Computed values

Q: What does vdW-DF2 give for Ca2Hg6S5Se3 (space group P3m1)?
A: The ΔH_f is -0.53 eV atom⁻¹.

When unstrained B4 Nb3 (Immm) is measured, the band gap is 0 eV (metallic, no gap).
Q: What does PBEsol give for orthorhombic B4 Nb3 (space group Immm) (+1.5% shear strain between [010] and [100])?
A: The computed energy band gap is 0.00 eV.

Q: What does PBEsol give for hexagonal Ca1 Ir1 O3 (space group P6_322) (+0.5% biaxial strain in the (0001) plane)?
A: The density of electronic states g(E) within roughly 0.2 eV on either side of the Fermi level is 0.550 states/eV per atom, the energy relative to the unstrained structure is 0.392 meV per atom and the mean in-plane stress σ_∥ (positive = tensile) is 0.922 GPa.

Task: estimate the r2SCAN result for monoclinic Ag1 Al1 O8 S1 Se1 (space group C2/m) (C2/m order with 0% unlike pairs) (remark: doubtful: it relaxed to a cell whose proportions differ from the given one's by over 8%).
Answer: volume 12.5 Å^3/atom

Q: What does SCAN give for trigonal S1 Se5 Sn2 Ta1 (space group P3m1) (remark: doubtful: it includes the strain energy of another functional's geometry)?
A: The ΔH_f is -0.48 eV atom⁻¹.

Q: What does HSE12s give for rhombohedral Cu1 O3 Y1 (space group R-3c) (-0.8% biaxial strain in the (0001) plane)?
A: The computed energy band gap is 0.00 eV.

Task: estimate the r2SCAN+D3(BJ) result for trigonal Nb2 Re1 S8 Zr1 (space group P3m1).
Answer: density of electronic states g(E) within roughly 0.4 eV on either side of the Fermi level 0.560 states/eV per atom

Q: What does TASK give for trigonal Ge1 Se3 Sn1 (space group P-31m)?
A: The optical reflectivity at a wavelength of 589 nm is 30.42 %, the refractive index at a wavelength of 589 nm is 3.275, the imaginary part of the refractive index at 589 nm is 0.741, the refractive index at a wavelength of 193 nm is 1.934 and the imaginary part of the refractive index at 193 nm is 2.361.

Task: estimate the HSE06 result for tetragonal Au1 K3 Na2 O2 Te1 (space group P-4m2) (+2% biaxial strain in the (001) plane).
Answer: volume 27.8 Å^3/atom

Q: What does r2SCAN give for tetragonal Ag2 Si2 Sr1 (space group I4/mmm) (+1% biaxial strain in the (001) plane)?
A: The strain component in the direction normal to (001) is -0.840 %.

Q: What does PBEsol give for tetragonal Fe2 Mn1 Ni1 (space group P4/mmm) (-0.8% biaxial strain in the (001) plane) (remark: doubtful)?
A: The cell parameter a is 2.423 Å, the c-axis length is 7.091 Å, the crystallographic density D_x is 8.989 g cm⁻³, the average distance from each atom to its closest neighbor is 2.423 Å, the d_min(Fe–first shell) is 2.423 Å and the maximum first-shell Fe–neighbour separation r_max is 2.482 Å.

Task: estimate the HSEsol result for triclinic CH8N4O4Se (space group P-1).
Answer: computed energy band gap 5.94 eV